{"formula": "MgO", "sg": "Fm-3m", "case": "N on O's site next to a vacancy of Mg, charge +1, spin 1, about Cs symmetry, nucleus: O with 6 Mg at 2.07 to 2.15 Å, 3.95 Å from the atom with the most spin, mean of 2 alike", "xc": "DD-PBE0 on HSE06 geometries", "isotropic ¹⁷O HFCC [MHz]": -0.56, "uniaxial hyperfine constant b of the oxygen-17 nucleus (A∥ = a + 2b) [MHz]": -0.38, "nuclear quadrupole coupling constant of ¹⁷O [MHz]": 0.54, "integrated spin magnetization in the atom's Voronoi volume [electrons]": 0.003}